Computed values

cubic CdF2, (331) surface by r²SCAN -> E_surf 0.61 J/m²
tetragonal Ti2ZnAl (#123), (203) surface by r²SCAN -> WF 4.23 eV
Cu2HgSiS4 (Pmn21), temperature: 300, mass of: Hg, mass: 63.5 by Boltzmann equation in r²SCAN, with Hg's mass set to 63.5 -> share of κ_lat due to interband phonon tunnelling at room temperature (r2SCAN, Boltzmann equation, mass substitution on one element) 7.12 %, 4-phonon to total scattering rate ratio τ_4ph⁻¹/τ_tot⁻¹ for heat-carrying modes with one element's mass rescaled (phonon BTE, r2SCAN, 300 K) 20.0 %, Λ50 at room temperature (phonon BTE, r2SCAN, mass of one element changed) 106.8 nm, a-axis lattice thermal conductivity κ_lat at room temperature with mass substitution on one element (r2SCAN, phonon BTE) 2.48 W/m·K, κL along b at room temperature (r2SCAN, phonon BTE, modified mass for one element) 1.95 W/m·K, κL along c at room temperature (r2SCAN BTE, mass of one atomic species changed) 2.63 W/m·K
mullite-type Bi2Al4O9 by r²SCAN0 -> theoretical Eg (direct) 5.22 eV, calculated density 6.33 g/cm3, energy relative to the most stable decomposition products -30 meV per atom [lab value: density = 6220 kg/m³]
cubic CdZn3S4 (#215) by r²SCAN, from the elastic constants -> polycrystalline P-wave velocity VP 5.08 km s⁻¹, transverse elastic wave velocity vt of the polycrystalline material 2.59 km s⁻¹, Debye characteristic temperature from elastic data 310 K
tetragonal PbTiO3, gap: HSE06 by the Bethe-Salpeter equation (on r²SCAN's bands) -> lowest singlet exciton binding energy from the Bethe–Salpeter equation 0.333 eV, energy separation from S1 to the first bright excitonic state 113 meV, energy of the first non-dark singlet exciton relative to the lowest singlet 113 meV, total oscillator strength of the first bright excitonic transition 3.15 per nm³, polarization-maximized oscillator strength of the lowest bright excitonic transition 4.7 per nm³, ΔEST 7.5 meV
rhombohedral Y2CH (#166) by r²SCAN -> total magnetic moment per atom 0.11 Bohr magnetons per atom
tetragonal CuIn3Sb2Te2 (#115) by HSE06+D3 -> formation energy per atom -0.21 eV atom⁻¹
monoclinic KSi6O2N7 (#8) by Meep, on r²SCAN with the gap of HSE06 -> WGP extinction ratio at 193 nm 2.0 dB, TM transmittance of the wire-grid polarizer at 193 nm 86 %
La3Ni2Ga3 (C2/m) by r²SCAN -> middle principal plasma frequency normalised by the highest 0.98, solar absorptance of a flat surface 41 %, daylight transmittance at a film thickness of 10 nm 23 %, negative of the ratio of the real to the imaginary part of the permittivity at 633 nm 0.12, reflectance (633 nm) 57 %, ΔR between polarizations at 633 nm 7 points
rhombohedral HgSn(BO3)2 (#148) by HSE -> theoretical bandgap energy 3.51 eV
hexagonal MgRh6As4 (#187) by r²SCAN -> calculated density 9.37 g/cm3, energy relative to the most stable decomposition products 24 meV per atom, cohesive energy 4.74 eV atom⁻¹, density of states at the Fermi energy 0.44 per eV per atom